C24H22ClNO3 (P1) by r2SCAN+rVV10 → mean Bader basin volume (C) 9.7 Å³, mean Bader basin volume (H) 6.4 Å³, mean Bader basin volume (O) 17.1 Å³, mean Bader basin volume (N) 12.4 Å³, mean Bader basin volume (Cl) 29.7 Å³
RhHfSc2 (Cmcm, no. 63) by r²SCAN → mean Bader basin volume (Sc) 13.0 Å³, mean Bader basin volume (Hf) 27.1 Å³, mean Bader basin volume (Rh) 30.0 Å³
InAuPd6 (P-6m2, no. 187) by r²SCAN → mean Bader basin volume (Pd) 15.7 Å³, mean Bader basin volume (Au) 17.4 Å³, mean Bader basin volume (In) 14.5 Å³
FrYMnSe3 (Cmcm) by r2SCAN+rVV10 → mean Bader basin volume (Fr) 42.0 Å³, mean Bader basin volume (Y) 15.1 Å³, mean Bader basin volume (Mn) 14.3 Å³, mean Bader basin volume (Se) 38.0 Å³
C2H6TeI2 (dimethyltellurium diiodide) (C2/c, no. 15) by r2SCAN+rVV10 → mean Bader basin volume (C) 12.2 Å³, mean Bader basin volume (H) 7.0 Å³, mean Bader basin volume (Te) 25.4 Å³, mean Bader basin volume (I) 52.0 Å³
IrEr6I10 (P-1, no. 2) by r2SCAN+rVV10 → mean Bader basin volume (Er) 17.1 Å³, mean Bader basin volume (Ir) 37.2 Å³, mean Bader basin volume (I) 46.6 Å³
Pd5Cu4Au (P4/mmm) by r²SCAN → mean Bader basin volume (Pd) 15.5 Å³, mean Bader basin volume (Cu) 10.9 Å³, mean Bader basin volume (Au) 17.5 Å³
SrLa2Te4 (Cmcm) by r2SCAN+rVV10 → mean Bader basin volume (Sr) 21.8 Å³, mean Bader basin volume (La) 23.6 Å³, mean Bader basin volume (Te) 49.4 Å³